According to HISS, V_O+2H near the interface of a-SiO2 on a-InGaZnO4 (model 2) (1.7 Å into the a-SiO2 from interface 1) (remark: one site in one model; a metastable level in HSE06; the passivant doesn't stay bonded at the defect; includes a wider rearrangement of the stack; its depth differs with its charge; the same calculation in HSE06 missed its lab check) has a transition level above valence band of amorphous InGaZnO4 (+3/+2) of 0.81 eV and a transition level above valence band of amorphous InGaZnO4 (+2/0) of 2.50 eV.

At the HSE06 level, an O vacancy with added H near the interface of amorphous Al2O3 on amorphous InGaZnO4 (2.4 Å into the amorphous InGaZnO4 from interface 1) (remark: one site in one model; one charge is only metastable; the glass itself may hold the carrier; the passivant doesn't stay bonded at the defect; a nearby site is lower; a lower state of another sort isn't counted; includes a wider rearrangement of the stack; this method missed its lab check) shows a transition level above valence band of amorphous InGaZnO4 (+3/+1) of 2.73 eV.

At the TASK level, interstitial H atom in the vicinity of the a-HfO2/a-InGaZnO4 interface (d = 0.3 Å from interface 1 into a-HfO2, bonding: 1 O (q = +1), 1 In + 1 Zn (q = -1)) (remark: one site in one model; a metastable level in HSE06; its depth differs with its charge; the same calculation in HSE06 missed its lab check) shows a transition level above valence band of amorphous InGaZnO4 (0/-1) of 0.25 eV.